{"formula": "full-Heusler Ba₂AuSb (110) surface", "case": "5.7 Å slab", "xc": "PBEsol+D3", "remark": "doubtful: it includes the strain energy of another functional's geometry", "surface energy [J/m²]": 0.7}
{"formula": "Ba₂Sr₆Au", "sg": "Fm3̄m", "xc": "r2SCAN", "density of states within about 0.4 eV of the Fermi level [states/eV per atom]": 1.141}